Simulation summary

Formula & System & Method & Remark & Initial-state O 1s core-level binding energy shift relative to the O average in the defect-free film [eV] & Initial-state O 1s core-level binding energy shift relative to the same atom in the defect-free structure [eV] \\
\hline
a-InGaZnO₄ & O atom (bonded to 1 Ga and 2 Zn; 2.85 Å from the defect) at interstitial H (charge +1; as a hydroxyl; nearest metals Zn at 2.3 Å, Zn at 2.4 Å, Zn at 2.5 Å, In at 2.5 Å and In at 2.7 Å) & r²SCAN & not checked against measurements; a learned potential made the glass; without the cell's charged background, about 0.2 eV higher per unit of positive charge; with the core hole its sign may differ & -0.48 & 0.09 \\